Calculated properties

formula & symmetry & theory & theoretical monolayer bandgap Eg [eV] \\
\hline
GdHIF & R-3m & HSE06 & 4.46 \\